Computed values

Within r²SCAN+U, with Pr³⁺ and U = 5 eV, PrNbO4 (C2/c) (U: 5, valence: 3) is found to have a position of the highest occupied 4f level (r2SCAN+U) of -0.8 eV and a lowest empty 4f level in r2SCAN+U of 5.0 eV.